crystal & symmetry & system & functional & remark & result \\
\hline
reaction Ti(C6H6)2* → Ti(C6H6)* + C6H6* on Si/Ti-terminated C54-TiSi2(131) (axes a < b < c) & - & - & harmonic transition-state theory on optB88-vdW//rev-vdW-DF2 & the same calculation in rev-vdW-DF2 missed its lab check on barriers; the saddle is mainly another motion than the bond's breaking & log10 of the forward rate constant in s⁻¹ (200 °C) 6.3; log10 of the forward rate constant in s⁻¹ (300 °C) 7.2; log10 of the forward rate constant in s⁻¹ (400 °C) 7.9; log10 of the backward rate constant in s⁻¹ (300 °C, per site at unit coverages) -8.5; log10 of the reaction probability per collision from the gas (300 °C) 0.0 \\
the gas-phase ligand exchange ZrF4 + TiCl4 → ZrClF3 + TiCl3F & - & - & collision-limit rate theory on CCSD(T)//ωB97X-D3(BJ) & not checked against measurements; no saddle was found, and the real rate may be far lower & log10 of an upper bound on the rate constant in cm³ molecule⁻¹ s⁻¹ (100 °C, high-pressure limit) -9.8; log10 of an upper bound on the rate constant in cm³ molecule⁻¹ s⁻¹ (200 °C, high-pressure limit) -9.7; log10 of an upper bound on the rate constant in cm³ molecule⁻¹ s⁻¹ (300 °C, high-pressure limit) -9.6; log10 of an upper bound on the rate constant in cm³ molecule⁻¹ s⁻¹ (400 °C, high-pressure limit) -9.6 \\
(CH3)2NNH2* → N(CH3)2* + NH2* on CO/Ir(111) (CO precoverage = 7.8 nm⁻²) & - & 1.03 nm² cell & RPBE//rev-vdW-DF2 & the layer rearranges into a higher form than its reference, and a lower one may exist; the reactant is unbound in this method, so this means little & activation barrier from the adsorbed reactant 0.92 eV \\
orthorhombic (Pca2_1) Hf0.5Zr0.5O2(001) ferroelectric capacitor with W(110) electrodes at zero bias & - & 8 cation planes thick, ordered alloy, bcc W strained to fit the film, abrupt single-domain model, polarization counted from cubic fluorite, with Hf in place of all the outermost cations at its top interface, polarized away from the top interface & TASK on r2SCAN+rVV10 geometries & the same calculation in HSE06 missed its lab check & electron barrier (interface that the polarization points away from) 1.82 eV; electron barrier (interface that the polarization points toward) 2.42 eV; hole barrier (interface that the polarization points away from) 3.53 eV; hole barrier (interface that the polarization points toward) 2.93 eV \\
In-Ga-Zn oxide (amorphous, 3:1:1 metal atomic ratio) & - & Zn atom (neighbours O at 1.96, 1.99 and 2.04 Å; H at 1.60 Å; nearest metal In at 3.06 Å; 1.6 Å from the defect) at an O vacancy holding one H (charge -1; as H on metal; the missing O was bonded to 2 In and 2 Zn; nearest metals Zn at 1.7 Å, In at 2.2 Å, Zn at 2.3 Å, In at 2.6 Å and Zn at 3.7 Å) & HSE06 on r2SCAN geometries & such values missed their lab check; a learned potential made the glass; it may ionize in a larger cell; metals trap two of the electrons, and in HSE06 such forms are almost never as stable as charge +1; the sign means little, as η is near 1 & quadrupole coupling C_Q of ⁶⁷Zn -20.5 MHz; field-gradient asymmetry η 0.98 \\
polar orthorhombic ZrO2 (space group Pca2_1) with 12.5% of the cations replaced by Sc and 6.25% by Mo & - & stress-free, one quasi-random Zr26Sc4Mo2O64 cell, uniform polarization reversal with oxygen crossing the cation planes, through Pbcm & HSE06 on r2SCAN+rVV10 geometries & - & computed band gap (at the transition state) 2.51 eV \\
Pt_Hf substitutional defect in amorphous Hf41Si11N48 & - & mean over sites & PBEsol on r2SCAN geometries & not checked against measurements; a learned potential made the glass; some hops differ from the host atom's; some hops don't start from their lowest state; sites were chosen for an easy hop of the host's atom & binding energy to a neighbouring Hf vacancy (positive if they attract) -0.96 eV \\
In-Ga-Zn oxide (amorphous, 2:1:3 metal atomic ratio) & - & Zn atom (bonded to 4 O at 1.97 to 2.00 Å), defect-free, quenched sample 4 & HSE06 on r2SCAN geometries & such values missed their lab check; a learned potential made the glass & quadrupole coupling C_Q of ⁶⁷Zn -9.8 MHz \\
cubic AsGa & - & Na_Ga, charge -1, spin 1/2, about C3v symmetry, nucleus: Ga with 4 As at 2.44 to 2.46 Å, 2.44 Å from the atom with the most spin, mean of 3 alike & PBEsol on HSE06 geometries & the isotropic part lacks core polarization & isotropic ⁶⁹Ga hyperfine coupling a -28.2 MHz; axial ⁶⁹Ga hyperfine coupling b (A∥ = a + 2b) -1.48 MHz \\
monoclinic O2Zr & P21/c, #14 & Nb_Zr-F_O pair, charge 0, spin 1, on the O site with 3 Zr at a mean 2.09 Å, about C1 symmetry, nucleus: O with 3 Zr at 2.14 to 2.27 Å and 1 Nb at 2.28 Å, 2.28 Å from the atom with the most spin & r2SCAN on HSE06 geometries & - & quadrupole coupling eQVzz/h of ¹⁷O -0.50 MHz; net spin on the atom (in its Voronoi cell) 0.044 electrons \\
dried a-SiO2 with strained, exposed Si atoms and 1.4 free OH groups per nm² & - & surface Si atom (bonded to 4 O, and to N of the adsorbate; 1.4 Å below the adsorbate-free surface's top heavy atom) beside intact adsorbed Sn(NMe2)4, coverage 0.69 per nm² & HSE06 ΔSCF on r2SCAN+rVV10 geometries & its lab check passed, but had no case like this; one small patch, and a learned potential made the glass; the surface is metastable, as it has a lower form & core-level Si 2p3/2 binding energy (from the vacuum level of the adsorbate-free surface, calibrated to one measured line) 109.12 eV; core-level Si 2p3/2 binding-energy shift (relative to the substrate's own line) 0.27 eV \\
4H-SiC & P63mc & Al on Si's site next to Mg on Si's site, 4H polytype, charge -1, spin 1, on the hexagonal site of Si and the quasi-cubic site of Si, about Cs symmetry, nucleus: C with 3 Si at 1.86 to 1.87 Å and 1 Mg at 2.15 Å, 3.55 Å from the atom with the most spin & HSE & - & isotropic ¹³C hyperfine coupling a 22.3 MHz; axial ¹³C hyperfine coupling b (A∥ = a + 2b) 24.2 MHz; net spin on the atom (in its Voronoi cell) 0.512 electrons; net s spin on the atom (in its PAW sphere) 0.016 electrons; net p spin on the atom (in its PAW sphere) 0.276 electrons \\
AlOs & Pm-3m, #221 & Ar_i, under 1 bar of Ar, if no compound forms & r2SCAN+rVV10 on rescaled r2SCAN geometries & not checked against measurements; the small cell strains the interstitial, raising its energy & log10 of the solubility in Ar atoms per host atom (100 °C) -174.4; log10 of the solubility in Ar atoms per host atom (400 °C) -99.5; log10 of the solubility in Ar atoms per host atom (800 °C) -64.7 \\
adsorbed Sn monomer on clean NiSi(010) (Miller indices referred to the Pnma cell with shortest edge b) & - & - & RPBE & the same calculation in r2SCAN+rVV10 missed its lab check on metal adatoms; probably depends on the cell's size; the thin slab distorts; the surface is metastable, as it has a lower form & adsorption energy from the free atom (negative if bound) -3.610 eV \\
a Ga dangling bond (backed by two As and one O) near the interface of Al2O3 on Ga-terminated GaAs(001) & - & 0.8 Å into the GaAs from interface 1, the upper cation-terminated (001) face of GaAs against Al2O3, total charge 0, reaction: among the atoms of Ga-H + H′2, a step that breaks Al-H and H-H and forms Ga-H and H-H & r²SCAN & one path at one site in one model; a more direct path may be much lower; the start was held apart, and is no minimum; a doubtful saddle; no saddle lies above both ends; only H's modes are counted; not checked against measurements & zero-point correction to the forward barrier (with hydrogen) 0.000 eV; zero-point correction to the forward barrier (with deuterium) 0.000 eV; zero-point correction to the reverse barrier (with hydrogen) -0.014 eV; zero-point correction to the reverse barrier (with deuterium) -0.010 eV; zero-point correction to the reaction energy (with hydrogen) 0.014 eV; zero-point correction to the reaction energy (with deuterium) 0.010 eV \\
α-GaN & - & Zn_Ga-As_N pair, charge 0, spin 1/2, about Cs symmetry, nucleus: Ga with 4 N at 1.93 to 1.95 Å, 5.0 Å from the atom with the most spin, mean of 2 alike & PBEsol on HSE06 geometries & the isotropic part lacks core polarization & isotropic ⁶⁹Ga hyperfine coupling a 14.3 MHz; axial ⁶⁹Ga hyperfine coupling b (A∥ = a + 2b) 2.27 MHz \\